Simulation summary

| compound | space group | case | functional | lowest zone-centre optic mode frequency (negative when imaginary) [cm^-1] |
|---|---|---|---|---|
| Ta3Al | Pm-3n | - | PET-OMat-S (machine-learned potential) | 75.88 |
| tetragonal CeFeCoGe$_2$ (cerium iron cobalt germanide) | I$\bar{4}$m2 | - | PET-OMat-S (machine-learned potential) | 103.7 |
| hexagonal S1 Se1 Zn2 | P6$_3$mc | (0001) in-plane biaxial strain of +2% | PET-OMat-S (machine-learned potential) | 45.84 |
| orthorhombic Ge5 Si1 | Imm2 | - | DFT-r2SCAN | 85.65 |
| rhombohedral B2 N1 P1 | R3m | (0001) in-plane biaxial strain of +2% | PET-MAD-S 1.6 (machine-learned potential) | 311.1 |
| rhombohedral I1 P1 Zn2 | R3m | - | PET-MAD-S 1.6+D3(BJ) (machine-learned potential) | 53.09 |
| tetragonal Fe$_2$CoMn intermetallic | P4/mmm | - | DFT-PBEsol | 210.7 |
| YInGa2O6 | R32 | - | SevenNet-0 (machine-learned potential) | -155.5 |
| MgZnO2 | R-3m | +2% uniaxial strain along [1-100] | DFT-PBE | 146.3 |
| WMoSe4 | P-6m2 | +3% biaxial strain in the (0001) plane | GFN1-xTB (tight binding) | 17.05 |
| orthorhombic titanium monosilicide | Cmmm | ε_[100] = -1%, uniaxial | DFT-PBE | 120.7 |
| trigonal Nb2 S1 Se3 | P3m1 | - | GFN1-xTB (tight binding) | -37.37 |